Simulation summary

chalcopyrite CdSnP2 in I-42d, Mo substituting for Sn, 1 in 8 / GAM / total spin moment m_s of the cell: 1.997 μ_B / max. atomic spin moment m_s: 1.451 μ_B
K4NbO12Ta3 in Im-3m, cubic, W_Ta, substitution level 1/6 / r2SCAN+rVV10 (remark: doubtful) / total spin moment m_s of the cell: 0.333 μ_B / max. atomic spin moment m_s: 0.056 μ_B
CuF4Sr in I4/mcm, tetragonal, Va_Sr^{×}, simulation box of 24 atoms / HLE17 / total spin moment m_s of the cell: 2 μ_B / max. atomic spin moment m_s: 0.447 μ_B
ordered In0.5Al0.5I2 in P21/m, monoclinic, I_i^{×}, simulation box of 24 atoms / rVV10 / total spin moment m_s of the cell: 1 μ_B / max. atomic spin moment m_s: 0.259 μ_B
AlInTe3 in Cc, monoclinic, Cd_Al, substitution level 1/6 / TASK / total spin moment m_s of the cell: 1 μ_B / max. atomic spin moment m_s: 0.255 μ_B
BaIPb, Va_Pb^{×} in a sheet, simulation box of 24 atoms / r²SCAN (remark: doubtful) / total spin moment m_s of the cell: 0.500 μ_B / max. atomic spin moment m_s: 0.019 μ_B
AcCsTe2 in R-3m, rhombohedral, Sb_Te, Sb doping level: 25% / r2SCAN+D3(BJ)-ATM / total spin moment m_s of the cell: 1 μ_B / max. atomic spin moment m_s: 0.650 μ_B
CaGeO5Ti in C2/c, monoclinic, Ga_Ge, substitution level 1/4 / r2SCAN+rVV10 / total spin moment m_s of the cell: 1 μ_B / max. atomic spin moment m_s: 0.281 μ_B
orthorhombic LaO4Ta, Sn_Ta, substitution level 1/4 / r2SCAN+D3(BJ)-ATM / total spin moment m_s of the cell: 1 μ_B / max. atomic spin moment m_s: 0.664 μ_B
Cd4Hg2SSe5 in R3, neutral Hg vacancy (site 2 of 2), 24-atom cell / r²SCAN (remark: doubtful: the moment doesn't fit the electron count, so bands are partly filled on this k-mesh) / total spin moment m_s of the cell: 1.478 μ_B / max. atomic spin moment m_s: 0.214 μ_B
Ca5MgS6 in C2/m, monoclinic, In_Ca (site 1 of 3), In doping level: 20% / TM (remark: doubtful: the moment doesn't fit the electron count, so bands are partly filled on this k-mesh) / total spin moment m_s of the cell: 0.875 μ_B / max. atomic spin moment m_s: 0.302 μ_B
hexagonal BMg3N3, Rh_Mg (3-fold site), substitution level 1/24 / GGA-PBEsol (remark: doubtful: the moment doesn't fit the electron count, so bands are partly filled on this k-mesh) / total spin moment m_s of the cell: 0.622 μ_B / max. atomic spin moment m_s: 0.293 μ_B
O4PbTi in I41md, tetragonal, Va_Ti^{×}, simulation box of 24 atoms / HSE (remark: doubtful: the cell's symmetry or starting geometry may have kept it from a lower structure) / total spin moment m_s of the cell: 4 μ_B
ordered Mg0.5Zn0.5Se in P3m1, trigonal, Va_Zn^{×} (site 2 of 3), simulation box of 36 atoms / PBEsol+D3(BJ) (remark: doubtful: the moment doesn't fit the electron count, so bands are partly filled on this k-mesh) / total spin moment m_s of the cell: 1.747 μ_B / max. atomic spin moment m_s: 0.417 μ_B
AlCl3, Sn substituting for Al in a sheet, 1 in 8 / r2SCAN+rVV10 / total spin moment m_s of the cell: 1 μ_B / max. atomic spin moment m_s: 0.308 μ_B
NiO5Ti2 in Cmcm, orthorhombic, Va_O^{×} (next to 2 Ni and 2 Ti), simulation box of 48 atoms / r2SCAN+rVV10 / total spin moment m_s of the cell: 10 μ_B / max. atomic spin moment m_s: 1.654 μ_B
Al4B3GaN8 in Cm, monoclinic, Va_N^{×} (site 2 of 8), simulation box of 32 atoms / r2SCAN+D4 / total spin moment m_s of the cell: 1 μ_B / max. atomic spin moment m_s: 0.145 μ_B
O3Sn2, P_Sn (6-fold site) in a sheet, substitution level 1/12 / r2SCAN+D3(BJ)-ATM (remark: doubtful) / total spin moment m_s of the cell: 0.333 μ_B / max. atomic spin moment m_s: 0.012 μ_B
Al3Cd2InO8 in Cm, monoclinic, Au_Cd (site 2 of 2), substitution level 1/4 / LDA / total spin moment m_s of the cell: 1 μ_B / max. atomic spin moment m_s: 0.346 μ_B
chalcopyrite AgInS2 in I-42d, Zr substituting for In, 25% Zr / PBEsol+SOC (remark: doubtful: the moment doesn't fit the electron count, so bands are partly filled on this k-mesh) / total spin moment m_s of the cell: 0.624 μ_B / max. atomic spin moment m_s: 0.285 μ_B / largest absolute orbital contribution to an atom's magnetic moment: 0.025 μ_B
Sr2Cu2SSeF2 in P4mm, neutral F vacancy, 32-atom cell / r²SCAN / total spin moment m_s of the cell: 1 μ_B / max. atomic spin moment m_s: 0.035 μ_B
MnNa2Se4Sn in I-4, tetragonal, Va_Na^{×} (site 1 of 2), simulation box of 32 atoms / LDA / total spin moment m_s of the cell: 1 μ_B / max. atomic spin moment m_s: 4.328 μ_B
pyrite-type N2Si, As_Si, substitution level 1/8 / r²SCAN / total spin moment m_s of the cell: 0.984 μ_B / max. atomic spin moment m_s: 0.212 μ_B
La2Te3MoO12 in Pnma, Bi substituting for Te (6-fold site), 1 in 12 / PBEsol+SOC / total spin moment m_s of the cell: 0.990 μ_B / max. atomic spin moment m_s: 0.235 μ_B / largest absolute orbital contribution to an atom's magnetic moment: 0.006 μ_B